DFT results

formula  symmetry  method  result
CsVO₉S₂  #14  r2SCAN shifted to the HSE06 gap  n(0) 1.75; ε∞ 3.08; optical constant n at 589 nm 1.81; static electronic birefringence 0.047; 589 nm birefringence 0.085; Abbe number Vd 15
AlPd₂₄Y₈  #221  r2SCAN  unscreened plasma energy of the conduction electrons 3.15 eV; lowest plasmon excitation energy 9.42 eV; αs (opaque sample) 48 %; VLT (10 nm film) 16 %; average interband contribution to Im(ε) in the 800–2500 nm range 14
Zn₆CuV  #123  r2SCAN  average V Bader charge 0.83 e; average Cu Bader charge -0.17 e; average Zn Bader charge -0.11 e
Ti3Mn2Ge3  P63/mcm  r2SCAN  nearest-neighbour Ti–Ge distance 2.56 angstrom; first-neighbor distance r(Mn–Mn) 2.57 angstrom